the reaction Cu(CF2C(O)CHC(CF3)O)(cod)* → Cu(cod)* + CF2C(O)CHC(CF3)O* on Al/Cu-terminated η2-CuAl(001) (axes b < c < a) (cod: 1,5-cyclooctadiene) was studied in harmonic transition-state theory on r2SCAN+rVV10//rev-vdW-DF2 (remark: the same calculation in rev-vdW-DF2 missed its lab check on barriers), where its log10 kf(200 °C) in s⁻¹ equals 10.2, its log10 kf(300 °C) in s⁻¹ equals 10.9, its log10 kf(400 °C) in s⁻¹ equals 11.5 and its base-10 logarithm of the per-site reverse rate constant in s⁻¹ at 300 °C and unit coverages equals 3.2.

Within HSE06-D3(BJ) on r2SCAN+rVV10 geometries, one N₂ molecule on suspended monolayer 1H-MoS₂ with a vacancy of one Mo atom and all six S atoms bonded to it (remark: r2SCAN+rVV10 missed its lab check on the few such cases measured; the empty opening is metastable; one such state, which may not be the lowest) is found to have an E(chemisorbed) − E(free gas) of -1.96 eV.

One triplet O2 molecule in amorphous Si₃₀B₈O₇₂ (borosilicate glass, 4 B : 15 Si) was studied in transition-state theory on r2SCAN+rVV10 (remark: not checked against measurements; the glass is a bond-switching model; the search can miss sites where the gas takes an electron or reacts; uncertain by an order of magnitude or more; a real film may be far more permeable), where its lg P at 25 °C (permeability P in mol/(m·s·Pa), dilute permeant, median over 5 cells) equals -24.1, its lg P at 200 °C (permeability P in mol/(m·s·Pa), dilute permeant, median over 5 cells) equals -20.7, its lg P at 400 °C (permeability P in mol/(m·s·Pa), dilute permeant, median over 5 cells) equals -19.0 and its lg P at 900 °C (permeability P in mol/(m·s·Pa), dilute permeant, median over 5 cells) equals -17.1.

upward diffusion of subsurface boron at the Al/Rh-terminated (110) facet of RhAl (1.3 × 10¹⁴ B atoms/cm², migration from the most favorable site 2.15–4.3 Å deep to the most favorable one no deeper than 2.15 Å) was studied in r2SCAN+rVV10 + harmonic transition-state theory on rescaled rev-vdW-DF2 geometries and vibrations (remark: not checked against measurements), where its common logarithm of the first-order rate constant (s⁻¹) at 200 °C equals 7.0, its common logarithm of the first-order rate constant (s⁻¹) at 300 °C equals 8.1 and its common logarithm of the first-order rate constant (s⁻¹) at 400 °C equals 8.9.

Within HSE06 on r2SCAN geometries, an O atom (bonded to 3 In and 1 Zn; 3.88 Å from the defect) at an O vacancy (charge +2; the missing O was bonded to 3 In; nearest metals In at 2.5 Å, In at 2.6 Å, In at 2.6 Å, In at 3.4 Å and In at 3.4 Å) in In-Zn-O in the amorphous phase (In:Zn at. ratio 5:1) (remark: such values missed their lab check; a learned potential made the glass) is found to have a ¹⁷O QCC (C_Q) of 2.69 MHz.

a near-interface Ge dangling-bond defect backed by one Ge and two Si at SiO₂ on relaxed Si₀.₅Ge₀.₅(001) (0.5 Å into the Si0.5Ge0.5 from interface 2, total charge 0, reaction: Ge-H + H2O → Ge-OH + H2) was studied in DFT (r2SCAN) (remark: one path at one site in one model; not checked against measurements), where its activation barrier in the forward direction equals 2.18 eV.

W substituting for Si at the coincidence interface of Si-terminated CoSi2(111) with Ru(0001) (substituting on the most compressed Si site, one solute atom per 0.86 nm², matched at 7:13 surface cells, rotated by 5.2°, Ru strained by 2% and 2%) was studied in DFT (r2SCAN) (remark: not checked against measurements; an idealized interface, with no sites tried inside the Ru), where its ΔE_seg from a substitutional site in bulk CoSi₂ (negative = attractive) equals 1.12 eV.

Si substituting for B paired with C substituting for B in h-boron nitride (at the measured lattice, charge +1, spin 1/2, about C1 symmetry, nucleus: B with 3 N at 1.41 to 1.51 Å, 2.62 Å from the atom with the most spin) was studied in r2SCAN on HSE06 geometries, where its e²qQ/h for ¹¹B equals 3.55 MHz and its net spin within the atom's Voronoi cell equals 0.004 electrons.

Within DFT (r2SCAN), a Ga atom (bonded to 5 O at 1.83 to 2.08 Å) in amorphous mixed oxide of indium, gallium and zinc in the atomic proportions 2:3:1 (sample 6, generated by quenching, no defect introduced) (remark: such values missed their lab check; a learned potential made the glass) is found to have a ⁷¹Ga NMR quadrupolar coupling parameter C_Q of -26.3 MHz and an EFG asymmetry parameter η of 0.32.

Within rev-vdW-DF2, an adlayer of hfac on Ir(100) (1.86 nm² cell, hfac: hexafluoroacetylacetonate) is found to have a WF at 2.1 per nm² of 6.26 eV, an average Bader charge per adsorbate at a coverage of 2.1 nm⁻² of -1.04 e, a WF at 2.7 per nm² of 6.04 eV and an average Bader charge per adsorbate at a coverage of 2.7 nm⁻² of -0.82 e.

H_i near the a-Al₂O₃/a-Si₃N₄ interface (site in a-Si₃N₄ at 2.4 Å from interface no. 2, bound to 1 N in the +1 state and to 1 Si in the -1 state) was studied in hybrid DFT (HSE06) (remark: one site in one model; a metastable level; not converged with the cell's size; its depth differs with its charge; this method missed its lab check; includes rebonding), where its configuration-coordinate difference ΔQ between the +1 and 0 charge states equals 9.5 amu^½ Å.

Within DFT (PBEsol), boundary diffusion of F along the Σ5 (001) TGB in face-centered cubic Rh (remark: the same calculation in r2SCAN missed its lab check) is found to have a segregation energy relative to the most stable site in bulk Rh (negative = favourable) of -1.34 eV.

Cd substituting for Mg in magnesium oxide (Fm-3m) (charge +1, spin 1/2, about D2h symmetry, nucleus: O with 5 Mg at 2.12 to 2.16 Å and 1 Cd at 2.14 Å, with the most spin, mean of 2 alike) was studied in hybrid DFT (HSE06), where its ¹⁷O principal hyperfine coupling constant (smallest in magnitude) equals 9.42 MHz, its principal component of A(¹⁷O) with the second-largest magnitude equals 9.59 MHz, its ¹⁷O A-tensor eigenvalue of largest magnitude equals -102 MHz and its core-polarization contribution to the ¹⁷O isotropic hyperfine coupling constant equals 31.6 MHz.

solid C7H20BNOSi (SMILES [BH3-][N+]1([Si](C)(C)C)CCOCC1) (molecular crystal, sp. gr. P21/c, Z(primitive) = 4) was studied in r2SCAN+rVV10//rev-vdW-DF2 (remark: the same calculation in rev-vdW-DF2 missed its lab check on differences between like compounds; melting and decomposition are ignored), where its decadic logarithm of the saturation pressure p_sat in Pa at 25 °C equals -1.8, its decadic logarithm of the saturation pressure p_sat in Pa at 75 °C equals 0.7, its decadic logarithm of the saturation pressure p_sat in Pa at 125 °C equals 2.6, its decadic logarithm of the saturation pressure p_sat in Pa at 175 °C equals 4.1 and its temperature at which the vapour pressure of the solid reaches 1 Torr equals 384 K.

An Al atom (bonded to 4 O at 1.74 to 2.15 Å and 1 S at 2.35 Å; bonded to the added S; 3.3 Å into the amorphous Al2O3 from the interface) at an O vacancy with added S (charge +2; 5.6 Å into the amorphous Al2O3 from the interface) in a stack of amorphous InGaZnO₄ capped with amorphous Al₂O₃ was studied in PBEsol ΔSCF on HSE06 geometries (remark: atoms' shifts narrowly missed their lab check; one small model of the interface; includes a wider rearrangement of the stack; the frozen core made Al's shifts 12% off in test molecules), where its change in the same atom's Al 2p binding energy on introducing the defect equals 0.62 eV, its initial-state term of ΔEB(Al 2p) relative to the same atom in the defect-free model equals 0.91 eV and its final-state (screening) contribution to the Al 2p binding energy shift relative to the same atom in the defect-free structure equals -0.29 eV.

Within PBEsol ΔSCF on r2SCAN+rVV10 geometries, a surface Mo atom (bonded to 10 Mo, and to Cl and Ge of the adsorbate; 0.1 Å above the adsorbate-free surface's top heavy atom; one of 3 alike) beside reacted GeCl4 (split into Ge (on Mo) and 4 × Cl (on Mo)) on clean Mo(110) (at a coverage of 0.89/nm²) (remark: its lab check passed, but had no case like this; other products may be lower) is found to have a Mo 3d5/2 BE (vs. EF, one-point calibration to experiment) of 227.84 eV and a Mo 3d5/2 binding energy shift relative to the substrate peak of -0.06 eV.

Te substituting for Sb in gallium aluminum antimonide GaAlSb₂ (P-4m2) (chemically ordered alloy) was studied in DD-RSH-CAM (remark: this method missed its lab check), where its upper limit of the stable charge-state range equals 1 e and its lowest charge state that is stable equals 0.00 e.

Within HSE06 ΔSCF on r2SCAN+rVV10 geometries, a surface Hf atom (bonded to 6 O, and to O of the adsorbate; 2.0 Å below the adsorbate-free surface's top heavy atom) beside intact adsorbed acetylacetone (enol) on hydroxylated monoclinic HfO2(-111), with 2.3 terminal OH, 2.3 bridging OH and 2.3 H2O per nm² (coverage 0.76 per nm²) (remark: its lab check passed, but had no case like this; its calibration, in a metal, may not carry over; at best metastable, as a reacted form is lower; less sure for a transition metal in a compound) is found to have a Hf 4f7/2 BE (vs. E_vac of the adsorbate-free surface, one-point calibration to experiment) of 21.13 eV.

Cr substituting for Hf in HZO (Pc) (polar orthorhombic phase, Hf and Zr in alternate (001) planes, charge -2, spin 2, about C1 symmetry, nucleus: O with 2 Zr at 1.95 to 2.05 Å and 1 Cr at 2.28 Å, 2.28 Å from the atom with the most spin) was studied in hybrid DFT (HSE06), where its p-orbital spin population in the atom's PAW sphere equals 0.016 electrons.

A surface O atom (bonded to H, and to Si of the adsorbate; donating an H bond to O; 1.5 Å above the adsorbate-free surface's top heavy atom) beside reacted SiH2 (turned into H3OSi (with OH from the slab, on Si)) on (2×1)-reconstructed Si(100) surface with one Si–OH and one Si–H per dimer, all Si–OH on the same side of the row (at a coverage of 0.85/nm²) was studied in r2SCAN+rVV10 (remark: the surface is metastable, as it has a lower form; other products may be lower), where its bonded O–H distance equals 0.97 Å, its surface–adsorbate O–Si bond length equals 1.63 Å and its H-to-acceptor separation in the H bond donated to oxygen equals 1.85 Å.

Within hybrid DFT (HSE06), an added Ge atom (bonded to 3 N at 1.87 to 1.91 Å; 0.7 Å into the GaN from the interface at the Ga face (0001) of GaN) at a Ga dangling bond (backed by three N) with Ge in place of the Ga (charge +1; spin moment 1 μB; 0.7 Å into the GaN from the interface at the Ga face (0001) of GaN) in a stack of SiO2 on the polar faces of GaN (remark: one small model of the interface) is found to have an IAO partial charge on Ge in the ground state of 1.01 e.

polar α-In₂Se₃-type monolayer In₂S₃ carrying a GaSe-type AlTe monolayer on top (polar layer's dipole facing GaSe-type AlTe, which lies on its fourfold side, 1×1 on 1×1 cells, polar layer strained) was studied in optB86b-vdW (remark: not checked against measurements), where its valence band offset (GaSe-type AlTe's edge minus the polar layer's) equals 0.166 eV and its valence band edge of GaSe-type AlTe relative to the vacuum below the polar layer equals -6.985 eV.

tetragonal (P42/nmc) Hf0.5Zr0.5O2 with Ho on 12.5% of the cation sites and compensating vacancies on 3.12% of the O sites (stress-free, one quasi-random Hf14Zr14Ho4O62 cell) was studied in r2SCAN+rVV10, where its cell volume per cation equals 33.61 Å^3.

Within rev-vdW-DF2, SiH2Cl2 adsorbed on Si-terminated C54-TiSi2(111) precovered with 3.9 (Cp) per nm² (surface cell area 1.82 nm²) (remark: this method missed its lab check on clean surfaces; an adsorbed state may be short-lived; the layer has a lower arrangement that the search missed; the clean surface's cell may differ in width; it binds differently on the clean surface) is found to have an adsorption energy penalty vs. the clean surface (positive = weaker binding) of 0.11 eV.

Within r2SCAN on HSE06 geometries, C on N's site next to C on N's site in wurtzite AlN (P63mc) (charge -1, spin 1/2, about Cs symmetry, nucleus: Al with 3 N at 1.90 to 1.91 Å and 1 C at 1.91 Å, 3.63 Å from the atom with the most spin, mean of 2 alike) (remark: the isotropic part lacks core polarization) is found to have an isotropic ²⁷Al HFCC of -17.9 MHz and a ²⁷Al anisotropic hyperfine constant b (A∥ = a + 2b) of 0.68 MHz.

Within r2SCAN-D4//ωB97X-D3(BJ), the gas-phase ion-pair formation e⁻ + CoCp(CO)(CNMe) → Co(CO)(CNMe)⁺ + Cp⁻ + e⁻ (CNMe: methyl isocyanide) (remark: not checked against measurements) is found to have a thermochemical threshold at 0 K of 8.08 eV.

Within LAK on r2SCAN geometries, a Zn atom (bonded to 4 O; 3.70 Å from the defect) at an O vacancy holding one H (charge -1; as H on metal; the missing O was bonded to 2 In and 2 Zn; nearest metals Zn at 1.8 Å, Zn at 2.0 Å, In at 2.3 Å, In at 2.7 Å and Zn at 3.4 Å) in amorphous In-Zn oxide (In:Zn = 1:5) (remark: such values missed their lab check; a learned potential made the glass; it may ionize in a larger cell; metals trap two of the electrons, and in HSE06 such forms are almost never as stable as charge +1; the sign means little, as η is near 1) is found to have a C_Q (e²qQ/h) of ⁶⁷Zn of -20.5 MHz.

Within ωB97X-D3(BJ), the transition structure for formation of NbHI₄ and SiHCl₂I via gas-phase ligand exchange of NbI₅ with SiH₂Cl₂ (singlet PES) is found to have a length of the forming Si–I bond of 2.60 Å and a Mayer's bond order for the nascent silicon-iodine bond of 0.76.

Within hybrid DFT (HSE06), Li substituting for In in indium aluminum phosphide InAlP₂ (P-4m2) (remark: a further charge may be stable) is found to have a lowest charge state that is stable of -2 e.

Within rev-vdW-DF2//r2SCAN+rVV10, bare VN(100) (0.67 nm² cell) (remark: its electronic state is in doubt) is found to have an electron work function of 4.04 eV.

Within r2SCAN+rVV10, a Si dangling bond (backed by three Si, a model of the Pb1 centre) near the interface of SiO₂ on (001) silicon (model 2) (1.1 Å into the Si from interface 2, total charge 0, reaction: Si• + H2O → Si-OH + H) (remark: one path at one site in one model; the released atom ends up bonded, not free; not checked against measurements) is found to have an activation barrier in the forward direction of 0.83 eV, an Ea,rev of 0.70 eV and a ΔE = E_final − E_initial of 0.12 eV.

Interstitial K in wurtzite beryllium oxide (P6₃mc) was studied in hybrid DFT (HSE06) (remark: a lower state may be missing; the carriers may be the host's own; the host's gap may be too narrow; this method missed its lab check), where its (+/0) charge transition level above the VBM equals 6.92 eV and its donor ionization energy (+/0) equals 2.65 eV.